Computed values

## amorphous Al2O3 with a surface fluorine density of 7.2 nm⁻², C atom (bonded to 3 H and C; one of 3 alike) of intact adsorbed GaEt3, coverage 0.90 × 10¹⁴ cm⁻²
PBEsol ΔSCF on r²SCAN+rVV10 geometries results
remark: not checked against measurements; one small patch, and a learned potential made the glass; the surface is metastable, as it has a lower form; a bond of the surface opens
BE(C 1s) − BE(C 1s of C bonded to 3 H and C in gaseous GaEt3): 0.42 eV

## clean (-111)-oriented monoclinic ZrO2 surface, C atom (bonded to H and 2 C; one of 5 alike) of intact adsorbed aniline, coverage 0.75 × 10¹⁴ cm⁻²
HSE06 ΔSCF on r²SCAN+rVV10 geometries results
remark: not checked against measurements
C 1s XPS binding-energy shift w.r.t. C bonded to H and 2 C in gas-phase benzenamine, averaged over 5 such atoms: 0.13 eV

## clean Ti(0001) surface, C atom (in C5HF4O2; bonded to H and 2 C, and to 2 Ti of the surface) of reacted hexafluoroacetylacetone (enol) (split into C5HF4O2 (on Ti), 2 × F (on Ti) and H (on Ti)), coverage 0.84 × 10¹⁴ cm⁻²
r²SCAN ΔSCF on r²SCAN+rVV10 geometries results
remark: not checked against measurements; other products may be lower
core-level C 1s binding-energy shift (relative to C bonded to H and 2 C in gaseous Hhfac, after adding the adsorbate-free surface's work function): -2.56 eV
initial-state part of the C 1s shift (relative to C bonded to H and 2 C in gaseous Hhfac, after adding the adsorbate-free surface's work function): 0.20 eV
final-state (screening) part of the C 1s shift (relative to C bonded to H and 2 C in gaseous Hhfac, after adding the adsorbate-free surface's work function): -2.76 eV

## adsorbate-free wurtzite-type ZnO(10-10), C atom (in C6H14N; bonded to 3 H and C; one of 4 alike) of the adsorbed product of the step SiH3* → SiH2* + H* (earlier: SiH3(NiPr2) dissociates at its bond to NiPr2), coverage 0.75 × 10¹⁴ cm⁻²
r²SCAN ΔSCF on r²SCAN+rVV10 geometries results
remark: not checked against measurements; the product may have lower forms
chemical shift ΔEb of the carbon 1s binding energy relative to carbon bonded to 3 hydrogen atoms and to carbon in SiH3(NiPr2) vapour: -1.03 eV
ΔBE_initial-state(C 1s) vs. C bonded to 3 H and C in SiH3(NiPr2)(g): 0.14 eV
final-state contribution to the C 1s core-level shift relative to C bonded to 3 H and C in gas-phase SiH3(NiPr2): -1.17 eV